| Formula | System | Method | Remark | Result |
|---|---|---|---|---|
| NiSi(010) (clean surface, Pnma indexing, b = shortest axis) | Se atom (bonded to 2 H, and to Ni of the surface) of intact adsorbed H2Se, at a coverage of 0.89/nm² | RPBE ΔSCF on r²SCAN+rVV10 geometries | its lab check passed, but had no case like this; the thin slab distorts; the surface is metastable, as it has a lower form; its calibration, in a metal, may not carry over; at best metastable, as a reacted form is lower | core-level Se 3d5/2 binding energy (from the Fermi level, calibrated to one measured line) 55.80 eV |
| silanol-terminated SiO2 (α-cristobalite, (101) face) with 4.9 single ≡Si–OH sites per nm² | Se atom (in C6H17HfN2Se; bonded to H and Hf; accepting an H bond from O) of the adsorbed product of the step O-Hf(NEtMe)3* + H2Se → O-Hf(NEtMe)2(SeH)* + HNEtMe (earlier: Hf(NEtMe)4 binds at O-H and loses NEtMe as HNEtMe), at a coverage of 0.61/nm² | HSE06 ΔSCF on r²SCAN+rVV10 geometries | its lab check passed, but had no case like this; its calibration, in a metal, may not carry over; the product may have lower forms | core-level Se 3d5/2 binding energy (from the vacuum level of the adsorbate-free surface, calibrated to one measured line) 60.00 eV |